Simulation summary

[HSE06] Ti on Si's site near the interface of pseudomorphic Si0.75Ge0.25 on Si(001), 2.1 Å into the Si0.75Ge0.25 from interface 1, at a site bonded to 4 Si (remark: one site in one model): ε_vert(-1→0) − E_VBM(Si₀.₇₅Ge₀.₂₅) = 0.59 eV, E_rel (q: -1 → 0, after the vertical transition) = 0.03 eV, ΔQ between the relaxed geometries of charge states 0 and -1 = 0.7 amu^½ Å